Task: estimate the WC result for Va_W (q = 0) in intermetallic VW (Pm-3m, cubic) (simulation box of 32 atoms).
Answer: density of states within about 0.4 eV of the Fermi energy 0.924 states/eV per atom

Q: What does DD-RSH-CAM give for the calcium magnesium hydride Ca4Mg3H14 (P-62m, hexagonal)?
A: The calculated largest energy gap near the Fermi level is 4.962 eV and the calculated energy gap between occupied and unoccupied states is 4.962 eV.

Q: What does SevenNet-l3i5 (machine-learned potential) give for Mg2S5Se2Te3Zn8 (Pm, monoclinic)?
A: The compression modulus is 55 GPa.

Task: estimate the rev-vdW-DF2 result for Au_Si in 1T-silicon ditelluride (5.56% Au doping).
Answer: density of states within about 0.4 eV of the Fermi energy 0.484 states/eV per atom

Q: What does r2SCAN+rVV10 give for the (110) intermetallic Hf3Fe2Cu surface (P4/mmm, tetragonal) (4.4 Å thick film)?
A: The surface energy is 2.27 J m-2.

Task: estimate the DFT-HSE06 result for the (110) intermetallic Fe2PtPd surface (P4/mmm, tetragonal) (9.5 Å thick film) (remark: doubtful: the run may have ended in a false, metastable or unconverged electronic or spin state).
Answer: net spin moment 1.85 Bohr magnetons per atom

Q: What does DFT-r2SCAN give for the (110) intermetallic MnCu2Ga surface (Fm-3m, cubic) (4.1 Å thick film)?
A: The density of states within about 0.2 eV of the Fermi energy is 0.441 states/eV per atom, the near-EF spin polarization is -16.08 % and the largest local magnetic moment (spin contribution) is 4.159 Bohr magnetons.

Q: What does DFT-r2SCAN give for the (001) intermetallic YNi4Sn6 surface (I-42m, tetragonal) (9.3 Å thick film)?
A: The average nearest-neighbour interatomic distance is 2.588 Å, the extent of the slab's atomic coordinates along the surface normal is 8.919 Å and the minimum distance between any two atoms is 2.459 Å.

Task: estimate the DFT-HSE06 result for As_P (site 1 of 4) in Ga4HgP4Se (Cm, monoclinic) (1-in-12 replacement).
Answer: calculated largest energy gap near the Fermi level 1.586 eV and calculated energy gap between occupied and unoccupied states 1.586 eV

Q: What does DFT-HSE06 give for v_Al (q = 0) in intermetallic Ag4Zn2Al (Cmmm, orthorhombic) (simulation box of 28 atoms)?
A: The density of states within about 0.4 eV of the Fermi energy is 0.257 states/eV per atom.

Task: estimate the DFT-r2SCAN result for the (001) intermetallic Mg6Ga5Al surface (Immm, orthorhombic) (6.4 Å thick film).
Answer: average nearest-neighbour interatomic distance 2.825 Å, extent of the slab's atomic coordinates along the surface normal 4.448 Å and minimum distance between any two atoms 2.728 Å

Task: estimate the DFT-HSE06 result for Se_O (site 3 of 3) in double perovskite lanthanum zinc titanate (1-in-24 replacement).
Answer: substitution energy 4.91 eV